Calculated properties

Crystal	Symmetry	System	Theory	Remark	²⁷Al C_Q [MHz]	∫(ρ↑ − ρ↓) dV over the atom's Voronoi cell [electrons]
wurtzite AlN	P63mc	Si on Al's site next to Ti on Al's site, charge 0, spin 1, about C1 symmetry, nucleus: Al with 4 N at 1.83 to 1.97 Å, 3.14 Å from the atom with the most spin	DD-PBE0 on HSE06 geometries	-	6.29	0.006
θ-aluminum(III) oxide	-	nitrogen on the oxygen site next to nitrogen on the oxygen site, charge +1, spin 1/2, on the O site with 3 Al at a mean 1.79 Å and the O site with 3 Al at a mean 1.79 Å, about C2h symmetry, nucleus: Al with 3 O at 1.73 to 1.76 Å and 1 N at 1.99 Å, 1.99 Å from the atom with the most spin, mean of 4 alike	PBEsol on HSE06 geometries	this charge is never the stable one	12.4	0.030